Simulation summary

[RPBE at r²SCAN's lattice] zircon-type HfSiO4, Ti-F pair (Ti_Hf–F_O), charge state 0, Cs symmetry: fluorine–silicon bond distance in the defect center = 1.653 Å
[PBEsol at r²SCAN's lattice] 4H-SiC, Ti-F pair (Ti_Si–F_C), 4H structure, net charge 0, near-Cs geometry, strictly C1: fluorine–silicon bond distance in the defect center = 1.642 Å
[r²SCAN+rVV10] bare β-Si3N4 (0001) surface, F atom (bonded to Si of the surface) of reacted BF3 (split into BF2 (on N and Si) and F (on Si)), surface concentration Γ = 0.67 nm⁻² (remark: the surface is metastable, as it has a lower form; other products may be lower): adsorbate–surface F–Si bond length = 1.57 Å, height above the topmost non-hydrogen atom of the adsorbate-free surface = 1.1 Å
[RPBE at r²SCAN's lattice] zinc-blende Si0.5Ge0.5, F-P pair (F_i–P_Si), ordered alloy, q = 0, point group Cs: d(F–Si) at the defect (64-atom host supercell, 1 k-point) = 1.873 Å, mean bond length d_P–Ge from the defect P to its 4 nearest Ge atoms (64-atom host supercell, 1×1×1 k-mesh) = 2.433 Å